Simulation summary

Compound; Space group; System; Theory; Remark; Result
Sc3CoCu2; P4/mmm; fixed Sc3CoAu2 cell; GGA-PBEsol; -; "density of states within about 0.2 eV of the Fermi level 0.755 states/eV per atom; spin polarisation near the Fermi level 9.00 %; largest spin moment on one atom 0.701 μB; magnetocrystalline anisotropy (positive for an easy axis) 0.004 meV/atom; magnetocrystalline anisotropy per volume (positive for an easy axis) 0.036 MJ/m³; orbital moment of the most magnetic element 0.042 μB"
MnFe3PtNi; Pmm2; pressure: 7.5 GPa; HSE; -; "density of states within about 0.2 eV of the Fermi level 0.276 states/eV per atom; spin polarisation near the Fermi level -28.42 %; largest spin moment on one atom 3.657 μB"
Ge3SSe2Te3; P3m1; -; rMS-RPBEl; -; density of states within about 0.2 eV of the Fermi level 0.528 states/eV per atom
Ti2Co3Al3; P4mm; -; LDA; -; density of states within about 0.2 eV of the Fermi level 0.602 states/eV per atom
Sc6CN2; C2/m; -; LAK; -; density of states within about 0.2 eV of the Fermi level 0.572 states/eV per atom
K2BaIrO5; Immm; -; vdW-DF-cx; -; density of states within about 0.2 eV of the Fermi level 0.758 states/eV per atom
PtRhNiAl3; P4mm; -2.4% uniaxial strain parallel to [110]; BLYP; -; density of states within about 0.2 eV of the Fermi level 0.323 states/eV per atom
Ta4Nb3W; P4/mmm; +1.6% uniaxial strain along [100], other dimensions held; r2SCAN-L; -; density of states within about 0.2 eV of the Fermi level 1.321 states/eV per atom
TiNbC2; P4/mmm; -; r²SCAN; -; "density of states within about 0.2 eV of the Fermi level 0.306 states/eV per atom; mean Fermi velocity 6.748 10⁵ m/s"
HfTi2Cr2N5; R3m; -3.6% (10-10) biaxial strain; r²SCAN; -; "density of states within about 0.2 eV of the Fermi level 0.270 states/eV per atom; spin polarisation near the Fermi level -26.47 %; largest spin moment on one atom 2.294 μB; energy relative to the unstrained cell 46.92 meV/atom; mean in-plane stress, positive in tension -22.50 GPa"
Ta4Nb5; I4/mmm; -; HSE; -; density of states within about 0.2 eV of the Fermi level 1.125 states/eV per atom
Co2In3Ni2; R3m; -; GGA-PBEsol; -; "density of states within about 0.2 eV of the Fermi level 1.177 states/eV per atom; spin polarisation near the Fermi level -60.27 %; largest spin moment on one atom 1.660 μB"
2H-NbS2; -; -; optB88-vdW; -; density of states within about 0.2 eV of the Fermi level 0.942 states/eV per atom
Ag3Sn4; R-3m; fixed Ag3Al4 cell; r²SCAN; doubtful: the k-mesh, or the interpolation on it, may be too coarse; density of states within about 0.2 eV of the Fermi level 0.301 states/eV per atom
TiTaPt2AlCu3; Pmm2; -3% biaxial strain in the (001) plane; GGA-PBEsol; -; "density of states within about 0.2 eV of the Fermi level 0.636 states/eV per atom; energy relative to the unstrained cell 12.70 meV/atom; mean in-plane stress, positive in tension -4.829 GPa"
Nb3Fe2Cu; P4/mmm; -; LDA; -; "density of states within about 0.2 eV of the Fermi level 0.997 states/eV per atom; spin polarisation near the Fermi level 34.24 %; largest spin moment on one atom 0.936 μB"